Simulation summary

| Crystal | Space group | Method | Mass per unit volume [g/cc] | Energy relative to the most stable decomposition products [meV per atom] |
|---|---|---|---|---|
| Hf2Se3S3 | Pm | optB88-vdW | 6.28 | 74 |